Simulation summary

Si7Se12S2 in I-4, No. 82 was studied in r2SCAN, where its ΔH_f equals -0.5 eV/atom.